DFT results

Calculations on amorphous As7S69Se24 with r²SCAN+rVV10 (remark: a learned potential made the glass) yield a constant-volume specific heat (harmonic approximation, 500 K) of 0.516 J/(g K) and a constant-volume specific heat (harmonic approximation, 600 K) of 0.523 J/(g K).